Computed values

[GGA-PBEsol] V2CoNiSi2(11-20) surface (space group R-3m), 5.7-Å-thick slab: average DOS within approximately ±0.2 eV of the Fermi level = 0.788 states/eV per atom, degree of spin polarisation around EF = -18.66 %, largest on-site spin moment = 1.590 μ_B
[DFT-LDA] PdCu2 (space group I4/mmm): average DOS within approximately ±0.2 eV of the Fermi level = 0.281 states/eV per atom, Fermi-surface average of vF = 8.407 10⁵ m/s